Relaxed structures from a DFT study of these cases:
- a Si vacancy with added 4 H near the interface of SiO2 on the polar faces of 4H-SiC
- a Si vacancy near the interface of SiO2 on the polar faces of 4H-SiC

They can include metastable forms and reference structures, such as a clean host or a free molecule. Learned potentials proposed many of the starting structures, and made any amorphous part.

A periodic cell (C91H12O63Si119, charge +1, net moment 1 μB), relaxed in HSE06:
285
Lattice="11.0972 0 0 -0.4268 11.089 0 -0.8096 0.6209 25.9901" pbc="T T T"
C 4.039 4.623 0.515
C 3.15 7.613 0.65
C 7.941 1.035 0.745
C 4.915 1.621 0.658
C 0.948 5.287 0.736
C 6.136 6.851 0.718
C 8.253 9.02 0.715
C 10.829 0.103 0.779
C 1.865 2.369 0.771
C 9.992 3.04 0.801
C 7.01 3.878 0.793
C 9.161 6.055 0.819
C 0.161 8.277 0.818
C 5.285 9.805 0.791
C 2.297 10.548 0.77
Si 3.605 2.885 1.245
Si 2.729 5.839 1.186
Si 5.715 5.118 1.309
Si 7.011 10.315 1.286
Si 1.438 0.65 1.393
Si 6.575 2.164 1.367
Si 0.585 3.566 1.399
Si 8.713 4.307 1.406
Si -0.249 6.572 1.449
Si 7.833 7.31 1.364
Si 4.856 8.075 1.35
Si 1.873 8.807 1.359
Si 9.96 9.488 1.392
Si 4.013 11.03 1.373
Si 9.61 1.353 1.512
C 2.724 5.829 3.133
C 6.567 2.138 3.248
C 3.595 2.885 3.169
C 5.701 5.099 3.205
C 7.85 7.306 3.244
C 4.852 8.06 3.228
C 1.878 8.793 3.243
C 7.008 10.3 3.2
C 4.009 11.023 3.249
C 1.443 0.654 3.27
C 9.576 1.375 3.344
C 0.593 3.595 3.273
C 8.709 4.343 3.275
C -0.248 6.558 3.3
C 9.973 9.508 3.269
Si 5.282 3.374 3.85
Si 2.315 4.111 3.827
Si 4.421 6.328 3.83
Si 6.566 8.559 3.844
Si 6.144 0.415 3.869
Si 3.158 1.166 3.863
Si 0.184 1.881 3.928
Si 8.271 2.619 3.899
Si 10.418 4.83 3.9
Si 7.411 5.581 3.862
Si 1.47 7.058 3.858
Si 9.555 7.791 3.896
Si 3.58 9.294 3.873
Si 0.591 10.013 3.888
Si 8.698 10.737 3.906
C 5.281 3.367 5.748
C 2.313 4.11 5.736
C 4.423 6.329 5.732
C 6.56 8.551 5.74
C 6.138 0.402 5.758
C 3.152 1.159 5.764
C 0.171 1.883 5.8
C 8.266 2.617 5.777
C 10.413 4.834 5.777
C 7.412 5.581 5.752
C 1.463 7.059 5.752
C 9.554 7.793 5.777
C 3.576 9.29 5.765
C 0.589 10.016 5.78
C 8.693 10.739 5.784
Si 1.45 0.654 6.406
Si 9.548 1.379 6.387
Si 6.553 2.123 6.378
Si 3.581 2.879 6.388
Si 0.61 3.613 6.382
Si 8.696 4.346 6.375
Si 5.697 5.097 6.362
Si 2.732 5.828 6.38
Si -0.246 6.564 6.373
Si 7.833 7.314 6.366
Si 4.854 8.053 6.372
Si 1.875 8.786 6.389
Si 9.977 9.517 6.403
Si 6.984 10.263 6.398
Si 4.004 11.013 6.391
C 5.691 5.099 8.246
C 7.828 7.319 8.242
C 1.442 0.656 8.299
C 9.544 1.375 8.258
C 6.544 2.114 8.258
C 3.578 2.872 8.29
C 0.612 3.612 8.263
C 8.698 4.341 8.254
C 2.724 5.825 8.277
C -0.245 6.567 8.251
C 4.851 8.051 8.266
C 1.868 8.786 8.279
C 9.973 9.52 8.29
C 6.979 10.267 8.286
C 3.996 11.01 8.286
Si 10.006 3.087 8.846
Si 6.955 3.843 8.833
Si 9.127 6.099 8.824
Si 7.837 0.906 8.912
Si 4.848 1.639 8.937
Si 1.876 2.385 8.924
Si 3.999 4.595 8.915
Si 1.02 5.33 8.905
Si 6.13 6.819 8.887
Si 3.147 7.551 8.902
Si 0.16 8.287 8.899
Si 8.255 9.033 8.91
Si 5.273 9.776 8.918
Si 2.296 10.51 8.915
Si -0.702 11.25 8.908
C 10.019 3.068 10.711
C 6.945 3.835 10.685
C 9.126 6.098 10.675
C 7.835 0.907 10.805
C 1.871 2.39 10.839
C 4.001 4.596 10.829
C 1.019 5.322 10.823
C 6.127 6.819 10.788
C 3.139 7.551 10.797
C 0.15 8.279 10.795
C 8.247 9.027 10.808
C 5.263 9.779 10.81
C 2.284 10.512 10.811
C -0.71 11.254 10.811
C 4.841 1.639 10.868
Si 8.695 4.33 11.085
Si 1.429 0.657 11.405
Si 9.529 1.398 11.442
Si 6.571 2.146 11.445
Si 0.566 3.601 11.442
Si 5.736 5.082 11.382
Si 2.732 5.835 11.448
Si -0.292 6.538 11.377
Si 7.842 7.279 11.386
Si 4.854 8.061 11.433
Si 1.856 8.783 11.407
Si 9.958 9.521 11.386
Si 3.568 2.886 11.495
Si 6.962 10.262 11.485
Si 3.986 10.985 11.474
C 8.715 4.285 12.811
C 1.423 0.663 13.294
C 5.785 5.069 13.267
C -0.306 6.499 13.301
C 7.92 7.157 13.298
C 4.679 8.01 13.284
C 1.817 8.791 13.294
C 9.952 9.529 13.282
C 6.954 10.342 13.293
C 6.57 2.177 13.377
C 0.532 3.604 13.423
C 2.75 5.841 13.371
C 3.967 10.982 13.402
C 9.534 1.408 13.452
C 3.542 2.909 13.474
H 7.146 7.844 13.656
Si 9.565 7.78 13.747
Si 10.153 4.752 13.838
Si 7.609 5.366 13.784
Si 6.149 0.394 13.937
Si 0.154 1.857 13.916
Si 8.307 2.834 13.861
Si 4.546 6.302 13.911
Si 1.397 7.06 13.876
Si 0.557 10.023 13.863
Si 8.59 10.711 13.902
Si 3.128 1.137 13.955
Si 5.317 3.404 13.952
Si 2.219 4.181 14.038
Si 3.516 9.229 14.012
C 8.689 4.355 15.131
H 1.189 7.156 15.337
O 9.574 7.899 15.536
O 0.597 10.152 15.542
O 6.03 0.484 15.57
O 2.89 1.005 15.602
O 5.491 3.629 15.591
O 4.824 6.192 15.551
O 3.294 8.97 15.649
O 8.658 10.443 15.575
O 0.364 1.593 15.718
O 1.967 4.474 15.665
H -0.642 7.846 15.941
O 7.046 8.387 16.028
Si 1.541 0.429 16.247
H 8.666 4.397 16.217
Si 8.483 9.034 16.292
H -0.348 1.768 16.427
H 6.745 7.564 16.42
Si 5.179 4.92 16.5
Si 6.233 0.8 17.108
Si 2.403 5.149 17.076
O 2.463 6.765 17.069
Si 3.103 8.261 17.097
O 7.527 1.773 17.279
O 3.878 4.588 17.4
O 6.259 5.318 17.641
O 4.932 1.543 17.737
O 10.078 1.781 17.818
O 4.567 8.238 17.777
O 9.034 8.968 17.787
O 6.1 10.479 17.864
O 1.163 11.447 17.852
O 2.084 9.082 18.068
O 1.501 4.617 18.311
Si 8.59 2.219 18.385
H -0.316 1.972 18.457
O 8.665 3.823 18.559
Si 5.61 9.136 18.617
O 8.977 6.513 18.738
Si 8.467 8.032 19.001
O 6.86 8.165 18.961
Si 1.487 10.275 18.982
Si 4.555 2.259 19.142
Si 5.852 5.092 19.242
O 2.981 2.626 19.252
O 5.469 3.538 19.434
Si 8.671 5.123 19.531
Si 1.888 3.744 19.634
O 8.25 1.435 19.748
H 4.8 5.999 19.688
O 0.082 9.994 19.714
O 4.903 9.59 19.976
O 0.491 3.032 20.109
O 7.188 5.317 20.133
O 2.535 10.65 20.162
O 4.952 1.189 20.27
O 9.053 8.593 20.369
O 9.769 4.875 20.674
Si 4.085 10.785 20.672
O 2.428 4.669 20.861
Si -0.981 9.687 20.903
Si 8.683 1.164 21.29
Si -0.516 3.612 21.286
O 9.278 10.996 21.335
O 9.544 2.472 21.709
O 1.036 6.688 21.771
O -0.213 9.015 22.143
O 7.344 0.948 22.178
Si 1.664 5.249 22.181
O 4.536 10.693 22.214
O 0.443 4.186 22.461
Si 0.194 7.607 22.81
Si 5.631 11.542 23.077
O 9.96 6.769 23.229
O 2.541 5.492 23.504
O 5.22 1.581 23.832
O 8.82 4.442 24.119
O 1.147 7.867 24.084
O 4.093 3.69 24.239
O 9.719 2.012 24.324
O 5.064 5.986 24.328
O 3.921 8.178 24.293
O 6.653 8.247 24.302
O 2.342 10.091 24.342
O 6.176 10.66 24.291
O -0.018 11.258 24.346
O 2.627 1.556 24.373
O 8.705 10.357 24.357
Si 9.565 5.859 24.504
Si 3.672 5.165 24.629
Si 4.068 2.194 24.767
Si 5.302 7.507 24.846
Si 2.429 8.548 24.8
Si 7.304 9.664 24.856
Si 1.481 11.309 24.921
Si 9.614 11.619 24.912
Si 8.773 3.107 25.073
O -0.122 5.654 25.315
O 7.421 2.134 25.359
O 8.521 6.743 25.374
H 0.972 2.997 25.668
H 6.232 4.487 25.689
H -0.67 8.855 25.714
H 4.444 10.433 25.689

A periodic cell (C91H12O63Si119), relaxed in HSE06:
285
Lattice="11.0972 0 0 -0.4268 11.089 0 -0.8096 0.6209 25.9901" pbc="T T T"
C 4.059 4.636 0.511
C 3.171 7.626 0.642
C 7.964 1.048 0.739
C 4.935 1.635 0.654
C 0.969 5.301 0.73
C 6.156 6.864 0.713
C 8.272 9.033 0.709
C 10.851 0.114 0.776
C 1.887 2.381 0.768
C 10.014 3.053 0.8
C 7.031 3.891 0.787
C 9.183 6.068 0.813
C 0.182 8.29 0.813
C 5.306 9.817 0.788
C 2.318 10.561 0.768
Si 3.627 2.898 1.239
Si 2.751 5.852 1.179
Si 5.736 5.13 1.302
Si 4.877 8.087 1.343
Si 7.034 10.328 1.279
Si 1.459 0.662 1.389
Si 6.596 2.176 1.359
Si 0.607 3.579 1.393
Si 8.736 4.32 1.399
Si -0.227 6.585 1.443
Si 7.853 7.323 1.356
Si 1.895 8.819 1.353
Si 9.981 9.5 1.385
Si 4.035 11.044 1.368
Si 9.633 1.365 1.506
C 2.748 5.841 3.128
C 6.592 2.149 3.241
C 3.619 2.896 3.164
C 5.725 5.11 3.199
C 7.873 7.318 3.237
C 4.876 8.072 3.223
C 1.902 8.804 3.238
C 7.032 10.311 3.195
C 4.033 11.035 3.245
C 1.466 0.666 3.265
C 9.6 1.386 3.338
C 0.617 3.607 3.268
C 8.733 4.355 3.268
C -0.224 6.57 3.294
C 9.996 9.519 3.263
Si 5.307 3.385 3.845
Si 2.339 4.123 3.822
Si 4.445 6.34 3.825
Si 6.589 8.57 3.838
Si 6.168 0.427 3.864
Si 3.182 1.177 3.858
Si 0.208 1.893 3.923
Si 8.296 2.631 3.892
Si 10.443 4.841 3.894
Si 7.435 5.593 3.856
Si 1.494 7.07 3.853
Si 9.578 7.802 3.891
Si 3.604 9.306 3.868
Si 0.615 10.024 3.883
Si 8.722 10.748 3.902
C 5.308 3.377 5.742
C 2.34 4.121 5.73
C 7.438 5.593 5.745
C 4.449 6.34 5.726
C 1.489 7.07 5.745
C 6.585 8.562 5.736
C 6.165 0.413 5.754
C 3.179 1.169 5.758
C 0.197 1.893 5.794
C 8.292 2.628 5.77
C 10.439 4.845 5.769
C 9.58 7.803 5.77
C 3.602 9.301 5.759
C 0.615 10.026 5.774
C 8.718 10.75 5.779
Si 1.477 0.664 6.402
Si 9.575 1.39 6.382
Si 6.58 2.134 6.374
Si 3.608 2.889 6.384
Si 0.637 3.624 6.377
Si 8.723 4.357 6.37
Si 5.724 5.108 6.357
Si 2.758 5.839 6.377
Si -0.22 6.574 6.368
Si 7.859 7.324 6.362
Si 4.879 8.064 6.369
Si 1.901 8.795 6.386
Si 10.004 9.527 6.399
Si 7.01 10.274 6.396
Si 4.031 11.023 6.389
C 8.727 4.351 8.244
C 5.72 5.11 8.237
C -0.218 6.577 8.241
C 7.856 7.328 8.236
C 1.472 0.665 8.29
C 9.572 1.385 8.251
C 6.574 2.123 8.254
C 3.607 2.881 8.28
C 0.641 3.622 8.251
C 2.752 5.835 8.27
C 4.877 8.061 8.262
C 1.896 8.794 8.272
C 10.001 9.53 8.282
C 7.007 10.277 8.285
C 4.027 11.018 8.283
Si 10.037 3.098 8.841
Si 6.986 3.855 8.828
Si 9.158 6.108 8.82
Si 7.869 0.918 8.909
Si 4.876 1.648 8.935
Si 1.904 2.396 8.92
Si 4.027 4.604 8.91
Si 1.046 5.34 8.903
Si 6.157 6.829 8.885
Si 3.173 7.56 8.903
Si 0.188 8.296 8.898
Si 8.287 9.041 8.906
Si 5.301 9.782 8.918
Si 2.324 10.518 8.912
Si -0.672 11.259 8.906
C 10.052 3.08 10.698
C 6.977 3.847 10.675
C 9.157 6.108 10.665
C 7.873 0.926 10.811
C 1.902 2.401 10.823
C 4.03 4.603 10.814
C 1.043 5.331 10.809
C 6.154 6.829 10.781
C 3.166 7.559 10.796
C 0.177 8.287 10.786
C 8.279 9.037 10.805
C 5.298 9.782 10.82
C 2.318 10.517 10.8
C -0.677 11.262 10.797
C 4.872 1.647 10.861
Si 8.73 4.34 11.08
Si 1.463 0.667 11.404
Si 9.582 1.416 11.45
Si 6.598 2.166 11.438
Si 0.599 3.611 11.449
Si 5.764 5.091 11.377
Si 2.753 5.834 11.44
Si -0.264 6.549 11.392
Si 7.876 7.281 11.386
Si 4.867 8.055 11.434
Si 1.877 8.792 11.41
Si 9.997 9.532 11.398
Si 7.008 10.289 11.431
Si 3.593 2.896 11.493
Si 4.013 10.995 11.477
C 8.753 4.287 12.801
C 1.464 0.668 13.261
C 5.813 5.083 13.255
C 2.768 5.834 13.344
C -0.275 6.508 13.293
C 7.99 7.141 13.266
C 4.742 8.02 13.325
C 1.831 8.792 13.285
C 9.99 9.541 13.27
C 7.028 10.429 13.3
C 9.593 1.437 13.432
C 6.608 2.201 13.363
C 0.564 3.611 13.402
C 4.006 10.98 13.4
C 3.573 2.916 13.457
H 7.224 7.75 13.728
H 6.812 9.462 13.739
Si 10.196 4.766 13.833
Si 7.653 5.366 13.775
H 5.676 8.343 13.769
Si 8.362 2.847 13.864
Si 5.339 3.424 13.941
Si 4.526 6.282 13.897
Si 1.418 7.054 13.886
Si 9.614 7.787 13.856
Si 0.587 10.04 13.879
Si 8.728 10.774 13.939
Si 6.146 0.481 13.962
Si 3.148 1.141 13.956
Si 0.223 1.867 13.987
Si 2.236 4.186 14.034
Si 3.492 9.22 14.015
C 8.726 4.36 15.12
H 1.273 7.128 15.336
O 4.823 6.184 15.529
O 9.578 7.919 15.487
O 0.644 10.212 15.526
O 6.057 0.507 15.579
O 2.941 1.017 15.587
O 0.423 1.657 15.65
O 5.51 3.638 15.573
O 3.314 8.962 15.642
O 8.696 10.462 15.561
O 1.994 4.498 15.652
O 7.06 8.51 16.005
Si 1.518 0.538 16.215
H 8.707 4.4 16.205
Si 8.609 8.987 16.232
H 6.754 7.669 16.351
Si 5.185 4.921 16.494
Si 6.215 0.837 17.134
H 10.399 1.814 17.071
Si 2.409 5.156 17.081
O 2.491 6.77 17.084
Si 3.105 8.274 17.107
O 7.449 1.858 17.326
O 3.886 4.58 17.386
O 6.27 5.318 17.623
O 4.879 1.554 17.72
O 4.583 8.254 17.765
O 9.038 8.994 17.774
O 1.216 11.485 17.816
O 10.018 1.597 17.931
O 6.067 10.518 17.885
O 2.105 9.102 18.074
O 1.517 4.625 18.32
Si 8.615 2.208 18.387
O 8.726 3.828 18.529
Si 5.624 9.147 18.613
O 8.985 6.526 18.734
Si 1.497 10.327 18.943
Si 8.49 8.054 18.968
O 6.874 8.181 18.957
Si 4.551 2.269 19.137
Si 5.875 5.091 19.226
O 2.988 2.64 19.291
O 5.469 3.546 19.421
Si 8.701 5.122 19.502
Si 1.884 3.753 19.65
H 4.832 6.009 19.673
O 0.107 10.028 19.701
O 8.199 1.495 19.779
O 4.911 9.579 19.984
O 7.213 5.296 20.112
O 2.55 10.682 20.14
O 0.522 3.062 20.182
O 4.987 1.194 20.252
O 9.072 8.615 20.348
Si 4.097 10.795 20.648
O 9.771 4.895 20.68
O 2.438 4.7 20.87
Si -0.971 9.724 20.864
Si 8.693 1.199 21.282
Si -0.511 3.639 21.3
O 9.28 11.022 21.323
O 9.551 2.498 21.743
O 1.058 6.729 21.773
O -0.212 9.055 22.127
O 7.369 0.965 22.206
Si 1.665 5.279 22.178
O 4.542 10.717 22.202
O 0.428 4.247 22.492
Si 0.201 7.653 22.788
Si 5.643 11.553 23.062
O 9.976 6.805 23.229
O 2.549 5.522 23.508
O 5.237 1.587 23.842
O 8.838 4.465 24.123
O 1.149 7.911 24.078
O 4.105 3.704 24.236
O 9.758 2.035 24.337
O 5.083 5.996 24.328
O 3.937 8.186 24.289
O 6.674 8.255 24.301
O 2.38 10.114 24.348
O 6.176 10.663 24.288
O 2.637 1.578 24.377
O 8.716 10.379 24.357
O 0.002 11.258 24.351
Si 9.593 5.882 24.491
Si 3.683 5.182 24.617
Si 4.084 2.208 24.759
Si 5.32 7.518 24.838
Si 2.444 8.564 24.788
Si 7.316 9.681 24.845
Si 1.502 11.323 24.917
Si 9.634 11.632 24.906
Si 8.799 3.125 25.067
O -0.099 5.668 25.31
O 7.449 2.147 25.354
O 8.551 6.763 25.372
H 0.994 3.009 25.664
H 6.252 4.499 25.683
H -0.647 8.866 25.709
H 4.467 10.448 25.685
